Calculations on Zn8Se3STe4 (space group I-4m2) with PBEsol yield a CBM effective mass of 0.10 m0.